- abstraction RuF5(g) + GeH3(g) → RuF4(g) + GeH3F(g): ωB97X-D3(BJ) molar reaction entropy ΔrS at T = 298 K and p = 1 bar 4.7 J/(mol K), ZPE contribution to the enthalpy of reaction 6.1 kJ/mol
- gas-phase ligand exchange Ni(EtCp)2 + AlCl3 → Ni(EtCp)Cl + Al(EtCp)Cl2: ωB97X-D3(BJ) molar reaction entropy ΔrS at T = 298 K and p = 1 bar 25.8 J/(mol K), ZPE contribution to the enthalpy of reaction 2.2 kJ/mol
- the gas-phase ligand exchange Ti(CH3)2Cp2 + AlCl3 → Ti(CH3)2CpCl + AlCpCl2: ωB97X-D3(BJ) molar reaction entropy ΔrS at T = 298 K and p = 1 bar 52.7 J/(mol K), ZPE contribution to the enthalpy of reaction -8.6 kJ/mol
- protonolysis reaction Ta(CH3)3Cl2(g) + CH3SH(g) → Ta(CH3S)(CH3)2Cl2(g) + CH4(g): ωB97X-D3(BJ) molar reaction entropy ΔrS at T = 298 K and p = 1 bar -19.3 J/(mol K), ZPE contribution to the enthalpy of reaction 7.0 kJ/mol